DFT results

| compound | system | theory | remark | mean H-Rh ICOHP for added H bonded to 2 Rh [eV] | average H–Rh ICOBI of added H atoms coordinated to 2 Rh |
|---|---|---|---|---|---|
| initially bare Rh(100), after adsorbing 20.9 H per nm² | 1.15 nm² cell | r2SCAN+rVV10 | from a provisional projection; its electronic state is in doubt; r2SCAN+rVV10's magnetism here may be an artefact | -2.13 | 0.33 |